| Formula | System | Theory | Lowest unoccupied level of the slab (after the step, with any gaseous product gone, relative to vacuum) [eV] |
|---|---|---|---|
| α-cristobalite SiO2(101) with a single-silanol density of 4.9 nm⁻² | reaction Ge-O-H* + TiCl4 → Ge-O-TiCl3* + HCl (next cycle's ligand exchange; following O-H* + GeCl4 → O-GeCl3* + HCl and then O-GeCl3* + H2O → O-GeCl2(OH)* + HCl and then O-GeCl2(OH)* + H2O → O-GeCl(OH)2* + HCl and then O-GeCl(OH)2* + H2O → O-Ge(OH)3* + HCl; the grafted Ge is bonded to one O of the surface), calculated in a cell of 1.63 square nanometers | HSE06-D3(BJ)//r²SCAN+rVV10 | -3.94 |